DFT results

1. LaS2 [Pnma], free carriers (electrons): HSE06 with spin–orbit coupling absolute Seebeck coefficient S(T = 600 K) at doping level N = 1e+18 cm⁻³ -464 μV/K, absolute Seebeck coefficient S(T = 600 K) at doping level N = 1e+19 cm⁻³ -270 μV/K, absolute Seebeck coefficient S(T = 600 K) at doping level N = 1e+20 cm⁻³ -101 μV/K
2. Cs2S2 [Immm], holes: r2SCAN with spin–orbit coupling absolute Seebeck coefficient S(T = 600 K) at doping level N = 1e+18 cm⁻³ 655 μV/K, absolute Seebeck coefficient S(T = 600 K) at doping level N = 1e+19 cm⁻³ 457 μV/K, absolute Seebeck coefficient S(T = 600 K) at doping level N = 1e+20 cm⁻³ 264 μV/K, absolute Seebeck coefficient S(T = 600 K) at doping level N = 1e+21 cm⁻³ 106 μV/K
3. ZnInGaTe2Se2 [P1]: r2SCAN+rVV10 frequency of the highest phonon mode 248 1/cm, highest Γ-point LO phonon wavenumber 248 1/cm, first moment of the normalized phonon density of states 134 1/cm, Debye temperature from the mean phonon frequency 258 K, largest gap in the phonon spectrum 7 1/cm, zero-point energy 25.0 meV per atom
4. TmBi2O4I [P4/mmm]: r²SCAN Tm root mean square displacement (1D RMSD) at 0 K 0.032 Å, Bi root mean square displacement (1D RMSD) at 0 K 0.030 Å, O root mean square displacement (1D RMSD) at 0 K 0.056 Å, I root mean square displacement (1D RMSD) at 0 K 0.044 Å
5. BaSi2S5 [Fd-3m]: r2SCAN+rVV10 (remark: has imaginary modes; without LO-TO splitting) highest-frequency Γ mode without LO–TO splitting 617 1/cm
6. SrPO3F [P21/c], T = 300 K: r²SCAN a-axis phonon thermal conductivity κph 1.9 W m⁻¹ K⁻¹, κph ∥ b 2.2 W m⁻¹ K⁻¹, phonon thermal conductivity parallel to c 2.0 W m⁻¹ K⁻¹
7. TiPdSi [Pnma], electrons: r2SCAN with spin–orbit coupling (remark: The undoped crystal's own electrons and holes change the coefficient by 10 μV/K or more up to 10²⁰ per cm³ at 300 K, up to 10²¹ at 600 K and up to 10²¹ at 900 K, and the second set's often at heavier doping and lower temperature too. Those values, of which some even have their sign reversed, hang on the overlap, and on giving electrons and holes the same relaxation time. HSE06 gives these bands no gap) absolute Seebeck coefficient S(T = 900 K) at doping level N = 1e+18 cm⁻³ 12 μV/K, absolute Seebeck coefficient S(T = 900 K) at doping level N = 1e+19 cm⁻³ 12 μV/K, absolute Seebeck coefficient S(T = 900 K) at doping level N = 1e+20 cm⁻³ 7 μV/K, absolute Seebeck coefficient S(T = 900 K) at doping level N = 1e+21 cm⁻³ -36 μV/K
8. Ba2Cu2ZrSe5 [C2/m]: r2SCAN+rVV10 barium phonon band centre 86 1/cm, copper phonon band centre 123 1/cm, zirconium phonon band centre 127 1/cm, selenium phonon band centre 142 1/cm